Calculated properties

- wurtzite ZnO [P63mc], interstitial O, net spin 1 μB at charge +1 and 0 μB at charge 0: HISS (remark: this method missed its lab check) (1+/0) donor level above the valence band 1.04 eV, (1+/0) donor level below the conduction band 2.42 eV
- 4H-SiC [P6_3mc, No. 186], O replacing C next to Ti replacing Si, lowest-energy configuration for each charge state: r²SCAN (remark: not checked against measurements) (2+/1+) double donor level above the valence band 1.35 eV, pressure derivative of the (+2/+1) level position above the valence-band maximum 6 meV/GPa, pressure dependence of the (+2/+1) level depth below EC, d(EC − ET)/dP -4 meV/GPa
- diamond cubic Si [Fd-3m], Se on Si's site next to Sn on Si's site, in its lowest form at each charge: DD-r2SCAN (1+/0) donor level above the valence band 0.87 eV, pressure derivative of the (+1/0) level position above the valence-band maximum -9 meV/GPa, pressure dependence of the (+1/0) level depth below EC, d(EC − ET)/dP -8 meV/GPa
- ZrSiO4 [I41/amd], P on Si's site next to interstitial H, in its lowest form at each charge: r²SCAN (remark: the pair may not be bound; not checked against measurements) (2+/0) transition level above the valence band 3.39 eV, pressure derivative of the (+2/0) level position above the valence-band maximum -3 meV/GPa, pressure dependence of the (+2/0) level depth below EC, d(EC − ET)/dP 31 meV/GPa
- CdI2-type HfS2, Bi replacing S: r2SCAN+rVV10 with HSE06 band edges (remark: not converged with the cell's size; spin-orbit coupling matters here, and is left out; a charge may not be stable; an unsure finite-size correction; this method missed its lab check) (5+/4+) transition level above the valence band 0.23 eV, (5+/4+) transition level below the conduction band 1.62 eV
- rhombohedral BaTiO3, Au replacing Ti: HSE (remark: spin-orbit coupling matters here, and is left out; less sure for a partly filled d or f shell; the host's gap is unsure) (1+/1−) transition level above the valence band 1.62 eV, (1+/1−) transition level below the conduction band 2.53 eV, (1−/2−) double acceptor level above the valence band 2.24 eV, (1−/2−) double acceptor level below the conduction band 1.92 eV, (2−/3−) triple acceptor level above the valence band 2.78 eV, (2−/3−) triple acceptor level below the conduction band 1.38 eV
- InAl3P4 [P-43m], Cl on P's site, an ordered alloy: G₀W₀@r2SCAN + r2SCAN relaxation energies (remark: the host's gap may be too narrow; not converged with the cell's size; not checked against measurements) (2+/0) transition level above the valence band 1.74 eV
- MgZnSe2 [P-4m2], interstitial As, an ordered alloy: DD-RSH-CAM (remark: a lower state may be missing; this method missed its lab check) (1+/0) donor level above the valence band 2.08 eV, (1+/0) donor level below the conduction band 1.67 eV, (0/1−) acceptor level above the valence band 2.43 eV, (0/1−) acceptor level below the conduction band 1.33 eV
- α-quartz GeO2, O vacancy defect, M_tot = 0 μ_B at q = +2, M_tot = 1 μ_B at q = +1: DD-r2SCAN (remark: one charge is never the lowest (negative U); an unsure charge correction) (2+/1+) double donor level above the valence band 4.32 eV, (2+/1+) double donor level below the conduction band 3.50 eV
- monoclinic ZrO2 [P2_1/c, No. 14], interstitial O, M_tot = 0 μ_B at q = 0, M_tot = 1 μ_B at q = -1: HISS (remark: one charge is never the lowest (negative U); this method missed its lab check) (0/1−) acceptor level above the valence band 3.57 eV, (0/1−) acceptor level below the conduction band 2.57 eV
- triclinic Ge4SeS3 [P-1, No. 2], Er replacing Ge, ordered-alloy cell, site 2i, S coordination number 3, mean interatomic distance to these S atoms 2.44 Å: r2SCAN+rVV10 with HSE06 band edges + a hydrogenic model with r2SCAN's band mass (remark: this method missed its lab check; 4f levels left out) (1+/0) donor level above the valence band 1.59 eV, (1+/0) donor level below the conduction band 0.03 eV
- α-SnO [P4/nmm, No. 129], interstitial Zn atom: DD-RSH-CAM + a hydrogenic model with r2SCAN's band mass (remark: an unsure finite-size correction; a lower state may be missing; the host's gap may be too wide; this method missed its lab check) (2+/1+) double donor level above the valence band 0.52 eV, (1+/0) donor level above the valence band 0.55 eV
- monoclinic Ga2O3, S replacing O next to S replacing O, lowest-energy configuration for each charge state: HSE (remark: the pair may not be bound; its two charges lie on unlike sites or axes; not checked against measurements) (2+/0) transition level above the valence band 2.12 eV, pressure derivative of the (+2/0) level position above the valence-band maximum 8 meV/GPa, pressure dependence of the (+2/0) level depth below EC, d(EC − ET)/dP 38 meV/GPa
- cubic MgZn7Se8 [F-43m, No. 216], interstitial As atom, alloy with ordered site occupancies: HSE (remark: a lower state may be missing; a charge may not be stable; the host's gap may be too narrow; this method missed its lab check) (1+/0) donor level above the valence band 1.53 eV, (1+/0) donor level below the conduction band 0.97 eV, (0/1−) acceptor level above the valence band 1.74 eV, (0/1−) acceptor level below the conduction band 0.75 eV
- C [Fd-3m], Al on C's site next to a vacancy of C, net spin 0 μB at charge +1 and 1 μB at charge 0: DD-r2SCAN (1+/0) donor level above the valence band 0.78 eV, (1+/0) donor level below the conduction band 4.81 eV
- cubic Y2O3, Al replacing Y next to N replacing O, lowest-energy configuration for each charge state: DD-r2SCAN (remark: not checked against measurements) (2+/0) transition level above the valence band 2.87 eV, pressure derivative of the (+2/0) level position above the valence-band maximum -19 meV/GPa, pressure dependence of the (+2/0) level depth below EC, d(EC − ET)/dP 48 meV/GPa
- orthorhombic Si2CN4 [Aea2, No. 41], Ta replacing C: G₀W₀@r2SCAN + r2SCAN relaxation energies (remark: spin-orbit coupling matters here, and is left out; less sure for a partly filled d or f shell; a charge may not be stable; the host's gap may be too narrow; not converged with the cell's size; not checked against measurements) (1+/0) donor level above the valence band 4.04 eV, (0/1−) acceptor level above the valence band 3.87 eV
- monoclinic HfO2, N replacing O next to an O vacancy defect, at O sites with 3 Hf neighbors (average 2.08 Å) and 3 Hf neighbors (average 2.08 Å), spin moment 1 μB in the +2 charge state and 0 μB in the +1 charge state, with the +1 charge state in a metastable structure: HSE (remark: one charge is never the lowest (negative U)) (2+/1+) double donor level above the valence band 1.85 eV, (2+/1+) double donor level below the conduction band 3.87 eV
- GaP, Ga vacancy defect, M_tot = 3 μ_B at q = 0, M_tot = 2 μ_B at q = -1: DD-r2SCAN (remark: the spin is unsure) (0/1−) acceptor level above the valence band 0.57 eV, (0/1−) acceptor level below the conduction band 1.78 eV
- α-Al2O3, Hf replacing Al next to Hf replacing Al, lowest-energy configuration for each charge state: HSE (remark: the spin is unsure; its two charges lie on unlike sites or axes; not checked against measurements) (1+/0) donor level above the valence band 6.10 eV, pressure derivative of the (+1/0) level position above the valence-band maximum 13 meV/GPa, pressure dependence of the (+1/0) level depth below EC, d(EC − ET)/dP 38 meV/GPa
- tetragonal InAlP2 [P-4m2, No. 115], Li replacing Al: HSE (1−/2−) double acceptor level above the valence band 0.49 eV, (1−/2−) double acceptor level below the conduction band 1.78 eV
- AlN, vanadium replacing Al, M_tot = 1 μ_B at q = +1, M_tot = 2 μ_B at q = 0: r²SCAN (remark: this method missed its lab check) (1+/0) donor level above the valence band 2.01 eV, (1+/0) donor level below the conduction band 2.90 eV
- substitutional Ni on the Mo site next to S vacancy in freestanding 2H-MoS2 monolayer: dielectric-dependent range-separated hybrid r2SCAN (remark: such values missed their lab check) (1+/0) donor level above the valence band 0.67 eV, (1+/0) donor level below the conduction band 2.08 eV, (+1/0) charge transition level relative to the vacuum level -5.99 eV, (0/1−) acceptor level above the valence band 1.89 eV, (0/1−) acceptor level below the conduction band 0.86 eV, (0/-1) charge transition level relative to the vacuum level -4.77 eV
- cubic Al8SbAs7 [F-43m, No. 216], Rh replacing Al, ordered alloy, 16e site, 3 As + 1 Sb neighbours at a mean 2.49 Å: DD-RSH-CAM (remark: less sure for a partly filled d or f shell; a charge may not be stable) (2+/1+) double donor level above the valence band 0.03 eV, (2+/1+) double donor level below the conduction band 1.75 eV